r2SCAN run on C substitution for Si at the (110) TB in MnP-type NiSi, substituting on the most compressed Si site, one solute atom per 0.68 nm² (remark: not checked against measurements; the solute relaxes over 1 Å off that site) finished: segregation energy from a substitutional site in bulk NiSi (negative if bound) = -0.52 eV